Calculated properties

tetragonal MgSc2Fe [P4/mmm, no. 123] ((001) in-plane biaxial strain of +1%) was studied in TM (remark: doubtful), where its average Fermi velocity equals 3.172 10⁵ m/s. Within DFT (LDA), monoclinic Sc2IrNi2Pt [C2/m, no. 12] is found to have a density of electronic states g(E) within roughly 0.4 eV on either side of the Fermi level of 0.886 states/eV per atom. O [P42/mnm] (at 6 GPa) was studied in SOGGA, where its reflectance at 589 nm equals 4.325 %, its n at 589 nm equals 1.525, its extinction coefficient at 589 nm equals 0.002, its n at 193 nm equals 1.919 and its extinction coefficient at 193 nm equals 0.593. In experiments on O2 (solid) at ambient pressure, the refractive index is 1.25 (4 K). Within optB88-vdW, r-boron nitride [R3m, no. 160] (at 3 GPa) is found to have a me* of 0.49 m_e. trigonal ZnHfN2 [P3m1, no. 156] was studied in hybrid DFT (HSE06), where its volume per atom equals 12 Å^3/atom. Within r2SCAN+D3(BJ), monoclinic KSbI4 [C2/m, no. 12] is found to have an a of 13.85 angstrom, a lattice parameter b of 4.446 angstrom, a cell parameter along the c axis of 8.618 angstrom, a mass per unit volume of 4.308 g/cc, an avg. NN distance rNN of 3.108 angstrom and a conventional-cell β of 103.8 degrees. Within PET-OMat-S (machine-learned potential), ScAgCu4 [F-43m] (remark: without LO-TO splitting) is found to have a highest optical phonon frequency at Γ of 308 cm^-1. tetragonal Rb2SnH5F [I4mm, no. 107] was studied in SOGGA11-X, where its strong-absorption edge at α = 10 × 10⁴ cm⁻¹ equals 7.024 eV, its reflectance at 589 nm equals 5.371 %, its n at 589 nm equals 1.603, its extinction coefficient at 589 nm equals 0.000, its n at 193 nm equals 1.903 and its extinction coefficient at 193 nm equals 0.067.